First-principles data

monoclinic ZnBiO2Cl in P21/m by r2SCAN+rVV10 → mh* along b 0.96 m_0, m* of holes at 6° from the c-axis 1.9 m_0, mh at 6° to the (100) plane normal 5.7 m_0
triclinic C14H7Cl2FN2O3 in P-1 by r2SCAN+rVV10 → hole effective mass mh* at 13° from [010] 4.4 m_0, hole mass 14° off the ab-plane normal 8.6 m_0
Pb2GeBr6 in P-31m by r2SCAN+rVV10 → ab-plane hole mass 1.4 m_0, c-axis hole effective mass 0.88 m_0
monoclinic HgRb4F7 in C2/m by r²SCAN → mh* along b 0.96 m_0, mh at 6° to the (100) plane normal 35 m_0
Cs2TlSn2Br7 in I4/mmm by r2SCAN+rVV10 → ab-plane hole mass 0.12 m_0
AcCl3 in P63/m by r2SCAN+rVV10 → ab-plane hole mass 3.5 m_0, c-axis hole effective mass 1.8 m_0
SrPtBr4 in I-4m2 by r2SCAN+rVV10 → ab-plane hole mass 8.1 m_0, c-axis hole effective mass 1.1 m_0
LuBi3O4Cl4 in Amm2 by r2SCAN+rVV10 → hole effective mass along a 0.69 m_0, mh* along b 1.3 m_0
triclinic CuAg2NaCl6 in P1 by r²SCAN → m* of holes at 8° from the c-axis 1.4 m_0, hole effective mass at 11 degrees from the crystallographic a direction 3.5 m_0, mh* (7° from b*) 11 m_0
triclinic C10H22Cl2N2O4 in P-1 by r2SCAN+rVV10 → hole effective mass at 19 degrees from the crystallographic a direction 3.9 m_0, mh* at 23° from [011] 15 m_0, mh* at 13° from [11−1] 48 m_0
monoclinic ZnTlKBr4 in P21/m by r2SCAN+rVV10 → hole effective mass at 11 degrees from the crystallographic a direction 1.4 m_0, hole mass 11° off the ab-plane normal 2.3 m_0, mh* along b 2.4 m_0
orthorhombic Zr3Sr5F22 in P21212 by r²SCAN → mh* along b 9.5 m_0
monoclinic MnCa2KCl8 in P2/m by r2SCAN+U+rVV10 → mh* at 17° from [101] 5.6 m_0, mh* at 13° from [10−1] 13 m_0
monoclinic W2Mg4O9 in C2/c by r2SCAN+U → m* of holes at 15° from the c-axis 2.7 m_0, mh at 15° to the (100) plane normal 5.8 m_0, mh* along b 24 m_0
monoclinic CoMnFeP3O12 in Pm by r2SCAN+U → mh* along b 0.65 m_0
orthorhombic copper antimony disulphide in Pnma by r2SCAN+rVV10 → hole effective mass along a 1.3 m_0, c-axis hole effective mass 1.3 m_0, mh* along b 1.4 m_0
monoclinic Al4SiO8 in C2/m by r²SCAN → mh* along b 3.8 m_0, hole mass 3° off the ab-plane normal 5.0 m_0, hole effective mass at 3 degrees from the crystallographic a direction 15 m_0
Ga2TiF6 in P-3m1 by r2SCAN+U+rVV10 → ab-plane hole mass 0.26 m_0, c-axis hole effective mass 4.0 m_0
ZrGeTeSe3 in Cmc21 by r2SCAN+rVV10 → c-axis hole effective mass 0.40 m_0, hole effective mass along a 0.70 m_0, mh* along b 0.93 m_0
tetragonal SbOF3 in P42/mnm by r2SCAN+rVV10 → c-axis hole effective mass 4.3 m_0
monoclinic MnHgRb2Br6 in C2/m by r2SCAN+U+rVV10 → mh* along b 0.37 m_0, hole effective mass mh* normal to the (001) plane 0.45 m_0
triclinic La[B(OH)4](SO4)·H2O in P-1 by r2SCAN+rVV10 → mh* at 24° from [01−1] 9.1 m_0, mh* at 12° from [011] 26 m_0, mh at 13° to the (100) plane normal 45 m_0
triclinic C15H13KN2OS2 in P-1 by r2SCAN+rVV10 → hole effective mass at 2 degrees from the crystallographic a direction 6.0 m_0
triclinic K2SbClF6 in P1 by r²SCAN → mh* at 4° from [110] 7.8 m_0, mh* at 3° from [1−10] 9.4 m_0
orthorhombic TlNa2BO3 in Pmmn by r²SCAN → hole effective mass along a 0.41 m_0, mh* along b 1.9 m_0, c-axis hole effective mass 2.9 m_0
ErAgTe2 in P-421m by r2SCAN+rVV10 → ab-plane hole mass 0.48 m_0, c-axis hole effective mass 0.35 m_0
triclinic C8H8N2O3 in P-1 by r2SCAN+rVV10 → hole effective mass along a 1.2 m_0, mh* (10° from b*) 31 m_0
rhombohedral SnIn2ZnF6 in R-3 by r²SCAN → ab-plane hole mass 3.1 m_0, c-axis hole effective mass 0.69 m_0
CdSnP14 in Pnma by r²SCAN → mh* along b 0.43 m_0, c-axis hole effective mass 2.2 m_0, hole effective mass along a 5.6 m_0
rhombohedral In6MnCl8 in R-3 by r2SCAN+U+rVV10 → ab-plane hole mass 1.9 m_0, c-axis hole effective mass 3.8 m_0
triclinic C11H15CuN3O5 in P-1 by r2SCAN+rVV10 → mh* at 3° from [110] 12 m_0
triclinic SrBa3Sb2O9 in P-1 by r²SCAN → hole effective mass mh* at 8° from [010] 5.4 m_0, mh at 13° to the (100) plane normal 11 m_0, m* of holes at 12° from the c-axis 24 m_0